First-principles data

We ran r2SCAN on SnNb5Se8 in C2/m and found that its mean atomic volume is 21.0 Å^3/atom. We ran r2SCAN on ScRu2SiC in Cmcm and found that its mean atomic volume is 14.1 Å^3/atom. When Ba3CaRe2O9 in P-3m1 is calculated with r2SCAN, the mean atomic volume is 14.1 Å^3/atom. When Sc3IrSi3 in C2/m is calculated with r2SCAN, the mean atomic volume is 17.4 Å^3/atom. When C10H12CdN2O8S2 in P21/c is calculated with r2SCAN+rVV10, the mean atomic volume is 10.1 Å^3/atom. We ran r2SCAN on CuAu4Sn in Pmmm and found that its mean atomic volume is 17.9 Å^3/atom. When Mg8Pt2Zn in Immm is calculated with r2SCAN, the mean atomic volume is 18.6 Å^3/atom. When La2FePdO6 in C2/m is calculated with r2SCAN+U, the mean atomic volume is 12.7 Å^3/atom. We ran r2SCAN on Ca3Cu8Ga3 in C2/m and found that its mean atomic volume is 16.4 Å^3/atom. When ZrTi2AuO in P4/mmm is calculated with r2SCAN, the mean atomic volume is 15.3 Å^3/atom. We ran r2SCAN on YMg3Pt12 in P4/mmm and found that its mean atomic volume is 15.7 Å^3/atom. We ran r2SCAN on Ca3Rh4Ge4 in Immm and found that its mean atomic volume is 19.5 Å^3/atom.